{"compound": "CaYPt2Ga4", "space_group": "Amm2", "method": "DFT-r2SCAN", "rigidity modulus [GPa]": 46.3, "modulus of elasticity [GPa]": 120, "transverse contraction ratio": 0.29, "density [g/cm3]": 8.92, "bulk modulus [GPa]": 92.3, "elastic anisotropy index Aᵁ": 0.85}
{"compound": "glaserite-type K1.5Na0.5MoO4", "space_group": "P-3m1", "method": "DFT-r2SCAN", "rigidity modulus [GPa]": 16.3, "modulus of elasticity [GPa]": 41.8, "transverse contraction ratio": 0.28, "density [g/cm3]": 3.22, "bulk modulus [GPa]": 31.3, "elastic anisotropy index Aᵁ": 1.0}
{"compound": "Ba2SnSb2", "space_group": "Cmc2_1", "method": "r2SCAN+rVV10", "rigidity modulus [GPa]": 16.4, "modulus of elasticity [GPa]": 42.1, "transverse contraction ratio": 0.28, "density [g/cm3]": 5.58, "bulk modulus [GPa]": 31.4, "elastic anisotropy index Aᵁ": 0.14}
{"compound": "Ru2RhAl3", "space_group": "Cmmm", "method": "DFT-r2SCAN", "rigidity modulus [GPa]": 122, "modulus of elasticity [GPa]": 309, "transverse contraction ratio": 0.27, "density [g/cm3]": 8.08, "bulk modulus [GPa]": 219, "elastic anisotropy index Aᵁ": 0.03}
{"compound": "RhPt2Sn4", "space_group": "C2/m", "method": "DFT-r2SCAN", "rigidity modulus [GPa]": 37.5, "modulus of elasticity [GPa]": 99.9, "transverse contraction ratio": 0.33, "density [g/cm3]": 10.9, "bulk modulus [GPa]": 92.5, "elastic anisotropy index Aᵁ": 2.9}
{"compound": "Ta6W5Rh", "space_group": "Immm", "method": "DFT-r2SCAN", "rigidity modulus [GPa]": 107, "modulus of elasticity [GPa]": 282, "transverse contraction ratio": 0.32, "density [g/cm3]": 17.5, "bulk modulus [GPa]": 258, "elastic anisotropy index Aᵁ": 0.10}
{"compound": "ScTa4Fe5", "space_group": "P4/mmm", "method": "DFT-r2SCAN", "rigidity modulus [GPa]": 76.8, "modulus of elasticity [GPa]": 201, "transverse contraction ratio": 0.31, "density [g/cm3]": 12, "bulk modulus [GPa]": 174, "elastic anisotropy index Aᵁ": 0.19}
{"compound": "TbCo3B2", "space_group": "P6/mmm", "method": "DFT-r2SCAN", "rigidity modulus [GPa]": 139, "modulus of elasticity [GPa]": 340, "transverse contraction ratio": 0.23, "density [g/cm3]": 9.19, "bulk modulus [GPa]": 208, "elastic anisotropy index Aᵁ": 0.08}
{"compound": "Ba2BiAlSe5", "space_group": "Cmc2_1", "method": "r2SCAN+rVV10", "rigidity modulus [GPa]": 20.5, "modulus of elasticity [GPa]": 52.8, "transverse contraction ratio": 0.29, "density [g/cm3]": 5.64, "bulk modulus [GPa]": 40.6, "elastic anisotropy index Aᵁ": 0.89}
{"compound": "C10H12N2O6SZn", "space_group": "C2/c", "method": "r2SCAN+rVV10", "rigidity modulus [GPa]": 8.3, "modulus of elasticity [GPa]": 22.1, "transverse contraction ratio": 0.33, "density [g/cm3]": 1.91, "bulk modulus [GPa]": 20.5, "elastic anisotropy index Aᵁ": 4.5}
{"compound": "Sr5Zn", "space_group": "P4/mmm", "method": "DFT-r2SCAN", "rigidity modulus [GPa]": 9.1, "modulus of elasticity [GPa]": 22.7, "transverse contraction ratio": 0.25, "density [g/cm3]": 2.99, "bulk modulus [GPa]": 15.1, "elastic anisotropy index Aᵁ": 0.79}
{"compound": "LaZn3Si2", "space_group": "C2/m", "method": "DFT-r2SCAN", "rigidity modulus [GPa]": 26.9, "modulus of elasticity [GPa]": 72.5, "transverse contraction ratio": 0.35, "density [g/cm3]": 5.87, "bulk modulus [GPa]": 77.2, "elastic anisotropy index Aᵁ": 0.96}
{"compound": "ScCoNiP2", "space_group": "I-4m2", "method": "DFT-r2SCAN", "rigidity modulus [GPa]": 92.9, "modulus of elasticity [GPa]": 236, "transverse contraction ratio": 0.27, "density [g/cm3]": 5.83, "bulk modulus [GPa]": 169, "elastic anisotropy index Aᵁ": 0.19}
{"compound": "GdMn2Ge2", "space_group": "I4/mmm", "method": "DFT-r2SCAN", "rigidity modulus [GPa]": 52.1, "modulus of elasticity [GPa]": 129, "transverse contraction ratio": 0.24, "density [g/cm3]": 7.46, "bulk modulus [GPa]": 82.2, "elastic anisotropy index Aᵁ": 0.01}
{"compound": "Ni2CoMn3(PO4)6", "space_group": "P1", "method": "r2SCAN+U", "rigidity modulus [GPa]": 48.7, "modulus of elasticity [GPa]": 132, "transverse contraction ratio": 0.35, "density [g/cm3]": 3.64, "bulk modulus [GPa]": 150, "elastic anisotropy index Aᵁ": 1.9}
{"compound": "Zr2Fe3Co", "space_group": "R-3m", "method": "DFT-r2SCAN", "rigidity modulus [GPa]": 74.0, "modulus of elasticity [GPa]": 189, "transverse contraction ratio": 0.28, "density [g/cm3]": 7.66, "bulk modulus [GPa]": 139, "elastic anisotropy index Aᵁ": 0.21}
{"compound": "CaYZnAl", "space_group": "F-43m", "method": "DFT-r2SCAN", "rigidity modulus [GPa]": 35.8, "modulus of elasticity [GPa]": 87.3, "transverse contraction ratio": 0.22, "density [g/cm3]": 3.83, "bulk modulus [GPa]": 51.7, "elastic anisotropy index Aᵁ": 0.96}
{"compound": "Mg3Ir3Zn2B", "space_group": "P-62m", "method": "DFT-r2SCAN", "rigidity modulus [GPa]": 85.6, "modulus of elasticity [GPa]": 218, "transverse contraction ratio": 0.27, "density [g/cm3]": 10.7, "bulk modulus [GPa]": 158, "elastic anisotropy index Aᵁ": 0.10}
{"compound": "TiRhSi", "space_group": "P-62m", "method": "DFT-r2SCAN", "rigidity modulus [GPa]": 98.8, "modulus of elasticity [GPa]": 255, "transverse contraction ratio": 0.29, "density [g/cm3]": 6.92, "bulk modulus [GPa]": 205, "elastic anisotropy index Aᵁ": 0.11}
{"compound": "Hg2ZnS3", "space_group": "Cmc2_1", "method": "DFT-r2SCAN", "rigidity modulus [GPa]": 20.2, "modulus of elasticity [GPa]": 54.9, "transverse contraction ratio": 0.36, "density [g/cm3]": 6.59, "bulk modulus [GPa]": 64.4, "elastic anisotropy index Aᵁ": 0.27}
{"compound": "Ca3Ni4Ge2", "space_group": "C2/m", "method": "DFT-r2SCAN", "rigidity modulus [GPa]": 33.4, "modulus of elasticity [GPa]": 87.6, "transverse contraction ratio": 0.31, "density [g/cm3]": 5.07, "bulk modulus [GPa]": 75.1, "elastic anisotropy index Aᵁ": 1.9}
{"compound": "Sc6IrAg5", "space_group": "Immm", "method": "DFT-r2SCAN", "rigidity modulus [GPa]": 33.2, "modulus of elasticity [GPa]": 89.5, "transverse contraction ratio": 0.35, "density [g/cm3]": 7.18, "bulk modulus [GPa]": 98.0, "elastic anisotropy index Aᵁ": 0.58}
{"compound": "TlSe-type TlInS2", "method": "r2SCAN+rVV10", "rigidity modulus [GPa]": 16.5, "modulus of elasticity [GPa]": 42.7, "transverse contraction ratio": 0.30, "density [g/cm3]": 6.29, "bulk modulus [GPa]": 34.0, "elastic anisotropy index Aᵁ": 1.1}
{"compound": "LiCaAs", "space_group": "Pnma", "method": "DFT-r2SCAN", "rigidity modulus [GPa]": 36.5, "modulus of elasticity [GPa]": 86.6, "transverse contraction ratio": 0.18, "density [g/cm3]": 3.30, "bulk modulus [GPa]": 43.7, "elastic anisotropy index Aᵁ": 0.77}